CuPt-ordered GaAlAs₂ was studied in HSE06 with spin-orbit coupling, where its fraction of the CBM spin texture along a single axis (HSE06) equals 50 %, its conduction-band-edge spin splitting calculated with HSE06 equals 0.000 meV, its bandgap calculated using HSE06 with SOC equals 1.67 eV, its VBM spin splitting (HSE06) equals 0.000 meV, its energy separation between the VBM and the split-off band in HSE06 equals 0.344 eV and its linear spin-splitting coefficient at the valence band maximum (HSE06) equals 0.0049 eV Å. Pb5Zr2Ti3O15 [Pmm2] was studied in DD-RSH-CAM with spin-orbit coupling, where its calculated energy by which the lowest direct gap exceeds the band gap with the DD-RSH-CAM functional equals 0.53 eV. Within r²SCAN, ZrNiIr [Imma, orthorhombic] is found to have a cell volume per atom of 15.2 A^3/atom. MgMo₃S₄ [P1̄, triclinic] was studied in a fit to the RPA's screening (on r2SCAN's bands), where its screening parameter μ equals 1.37 Å⁻¹. Within Eliashberg theory (on r2SCAN's linear response, with PBEsol's spin-orbit correction), NiAs-type PtBi is found to have a λ⟨ω²⟩ (r2SCAN, with any SOC correction) of 47 meV² and a r2SCAN logarithmically averaged phonon energy ħω_log, with the spin-orbit coupling correction if any of 7.9 meV. Within r2SCAN+U, α-Mn₂GeO₄ is found to have a Λ50 (r2SCAN+U phonon BTE, 300 K) of 25.6 nm and a four-phonon contribution to the total scattering rate of heat-carrying phonons at room temperature (BTE, r2SCAN+U) of 10.0 %. Within r²SCAN, SrPbTeO₆ [P312, trigonal] (temperature: 300) is found to have a max. principal κL (300 K, BTE, r2SCAN) of 6.11 W/(m K), an average LTC at room temperature excluding isotope scattering, from r2SCAN Boltzmann transport calculations of 5.25 W/(m K), a fractional four-phonon contribution to the inverse lifetime of heat-carrying phonons at room temperature from Boltzmann transport theory at the r2SCAN level of 5.0 %, a cutoff MFP giving half of the total lattice thermal conductivity at room temperature by the BTE with the r2SCAN meta-GGA of 41.9 nm, a lattice thermal conductivity κa at room temperature from r2SCAN BTE calculations of 6.11 W/(m K) and a b-axis lattice thermal conductivity at room temperature from the Boltzmann transport equation with r2SCAN of 6.11 W/(m K). Within r²SCAN, the (31-1) surface of Sr2La2Cr3MoO12 [C2/m] is found to have a surface energy γ of 1.49 J/m2. Within r2SCAN, quasi-harmonic to first order, ZnSb₄O₉ [P2/c, monoclinic] is found to have a r²SCAN linear thermal expansion coefficient αc at room temperature of 0.7 ppm/K. InSb3S6 [R3m] was studied in HSE06+D3, where its highest zone-centre vibrational wavenumber from HSE06, excluding the LO shift equals 309 cm-1, its strongest IR line intensity normalized to the sum of all IR intensities, calculated with HSE06 equals 80 %, its integrated molar absorption coefficient of the strongest IR line at the HSE06 level equals 8551 km/mol per formula unit, its volume-normalized sum of all IR mode intensities calculated with HSE06 equals 47.25 km/mol per Å³ and its position of the strongest IR peak (HSE06) equals 92 cm-1. Within the Boltzmann equation for a metal (on r2SCAN's electron-phonon coupling, with PBEsol's spin-orbit correction), Sc3Ir2In3 [P-62m] is found to have an electron mean free path λ at room temperature (r2SCAN, with any SOC correction) of 4.8 nm, a phonon-limited electrical resistivity at room temperature of 33.60 μΩ·cm, a r2SCAN resistivity of a square wire of width 8 nm at room temperature, including any spin-orbit correction of 28.7 μΩ·cm, an electron transport relaxation time τtr at room temperature (Drude model, r2SCAN, incl. any SOC correction) of 8.3 fs, a resistivity anisotropy ρ_max/ρ_min (r2SCAN, with any spin-orbit correction) of 1.70 and a lowest principal value of ρe-ph at room temperature from r2SCAN with any correction for spin-orbit interaction of 24.41 μΩ·cm. Mg2OSe [Pmmn] was studied in HSE, where its cell volume per atom equals 15.0 A^3/atom.